First-principles data

| Compound | System | Theory | Remark | Ga 2p XPS binding energy shift vs. the mean over Ga atoms in the defect-free film [eV] |
|---|---|---|---|---|
| low-density a-InGaZnO4 (ρ = 5.53 g/cm³) | Ga atom (neighbours O at 1.83, 1.87, 1.88 and 2.34 Å; H at 1.69 Å; nearest metal Ga at 2.93 Å; 1.69 Å from the defect) at an O vacancy holding one H (charge +1; as H on metal; the missing O was bonded to 1 In, 1 Ga and 2 Zn; nearest metals Ga at 1.9 Å, Zn at 2.0 Å, In at 2.3 Å, Zn at 2.6 Å and Ga at 3.5 Å) | HSE06 ΔSCF on r2SCAN geometries | not checked against measurements; a learned potential made the glass; without the cell's charged background, about 0.2 eV higher per unit of positive charge | 0.40 |